{"compound": "Zr3HfO8", "space_group": "P4/mmm, #123", "system": "4.5 GPa", "method": "r²SCAN+SOC", "effective mass of electrons [m_0]": 0.89}
{"compound": "LaAlO3", "space_group": "I4/mcm", "method": "DFT (r2SCAN)", "effective mass of electrons [m_0]": 0.56}
{"compound": "silica", "space_group": "C2/c, #15", "system": "+1.6% (010) biaxial strain, out-of-plane dimension fixed", "method": "AM05", "effective mass of electrons [m_0]": 0.57, "measured": "SiO2 (amorphous): electron mass = 0.5 m_e (film, tunnelling effective mass, thermally grown thin oxide, Fowler-Nordheim tunnelling)"}
{"compound": "KBiSn2O6", "space_group": "Amm2", "system": "+2% uniaxial strain along [010], other dimensions held", "method": "DFT (LDA)", "effective mass of electrons [m_0]": 0.32}
{"compound": "SnZnO2", "space_group": "P4mm, #99", "method": "vdW-DF", "effective mass of electrons [m_0]": 0.38}
{"compound": "Pb5SSeTe3", "space_group": "I4mm", "method": "DFT (LDA)", "effective mass of electrons [m_0]": 0.14}
{"compound": "ZrGeSi4N8", "space_group": "Pm, #6", "method": "GFN1-xTB (tight binding)", "remark": "doubtful", "effective mass of electrons [m_0]": 3.62}
{"compound": "HfSiO4", "space_group": "P21", "system": "-1% biaxial strain in the (001) plane", "method": "DFT-PBEsol", "effective mass of electrons [m_0]": 0.65}
{"compound": "ZrTi3O8", "space_group": "P-4m2", "system": "at 12 GPa", "method": "GFN1-xTB (tight binding)", "effective mass of electrons [m_0]": 1.11}
{"compound": "Pb2TiSnO6", "space_group": "Pmm2, #25", "system": "-0.5% [100] uniaxial strain", "method": "DFT (r2SCAN)", "effective mass of electrons [m_0]": 0.65}
{"compound": "HfZrSnS6", "space_group": "P3m1", "system": "+2% biaxial strain in the (0001) plane", "method": "DFT (LDA)", "effective mass of electrons [m_0]": 0.55}
{"compound": "Li2GeMoO6", "space_group": "R-3, #148", "system": "8 GPa", "method": "DFT (LDA)", "effective mass of electrons [m_0]": 1.46}
{"compound": "H4AsF", "space_group": "P6_3mc, #186", "method": "DFT-PBE", "effective mass of electrons [m_0]": 0.60}
{"compound": "SnHf3O8", "space_group": "P3m1, #156", "system": "-0.8% biaxial strain parallel to (0001)", "method": "DFT (LDA)", "effective mass of electrons [m_0]": 1.07}
{"compound": "Sn3Ge5Se7Te", "space_group": "Pm, #6", "system": "sheared by +3.6% between the [100] and [010] axes", "method": "rev-vdW-DF2", "remark": "doubtful: the k-points may have missed a band edge, or a crossing of bands", "effective mass of electrons [m_0]": 0.23}
{"compound": "Ge5SiN8", "space_group": "I-4, #82", "system": "+1.2% biaxial strain parallel to (001)", "method": "DFT (LDA)", "effective mass of electrons [m_0]": 0.27}
{"compound": "Ba2PbGeF12", "space_group": "C2/m, #12", "system": "-3% [010] uniaxial strain", "method": "DFT-PBEsol", "effective mass of electrons [m_0]": 1.21}
{"compound": "CuAu-ordered Ga2AsP", "space_group": "P-4m2", "system": "-4.5% biaxial strain in the (001) plane", "method": "WC", "effective mass of electrons [m_0]": 0.32}
{"compound": "MgLa2GeO6", "space_group": "P4/mmm, #123", "method": "DFT (r2SCAN)", "effective mass of electrons [m_0]": 0.54}
{"compound": "InBN2", "space_group": "P3m1", "method": "DFT-PBE", "effective mass of electrons [m_0]": 0.16}
{"compound": "PbZnSSe", "space_group": "P63mc", "system": "on the lattice of PbCdSSe", "method": "DFT (r2SCAN)", "effective mass of electrons [m_0]": 0.35}
{"compound": "Pb2Se2VO8Cl", "space_group": "P2_1, #4", "system": "6 GPa", "method": "DFT-PBEsol", "effective mass of electrons [m_0]": 1.98}
{"compound": "Na2PdC2", "space_group": "P-3m1, #164", "system": "5 GPa", "method": "DFT-PBEsol", "effective mass of electrons [m_0]": 0.19}
{"compound": "magnesium metagermanate ilmenite", "method": "DFT-PBEsol", "effective mass of electrons [m_0]": 0.33}
{"compound": "GaAl4As5", "space_group": "I-4, #82", "method": "RPBE", "remark": "doubtful", "effective mass of electrons [m_0]": 0.10}
{"compound": "Mg5ZnS6", "space_group": "C2/m, #12", "system": "-1% [100] uniaxial strain", "method": "WC", "effective mass of electrons [m_0]": 0.36}
{"compound": "K2Li2TeSe3", "space_group": "P3m1, #156", "system": "0.5 GPa", "method": "PBE+D3(BJ)", "effective mass of electrons [m_0]": 0.31}
{"compound": "K2NaAsCl6", "space_group": "Fm-3m, #225", "system": "4 GPa", "method": "r²SCAN+D3(BJ)", "effective mass of electrons [m_0]": 0.52}
{"compound": "NaBiZr2O6", "space_group": "P4/mmm, #123", "method": "DFT-PBEsol", "effective mass of electrons [m_0]": 0.41}
{"compound": "MgZn3Se4", "space_group": "Pmm2, #25", "method": "DFT-PBE", "effective mass of electrons [m_0]": 0.12}
{"compound": "CdZnP4", "space_group": "F222", "method": "DFT-PBE", "effective mass of electrons [m_0]": 0.30}
{"compound": "B3N2P", "space_group": "Imm2", "method": "DFT-PBE", "effective mass of electrons [m_0]": 0.33}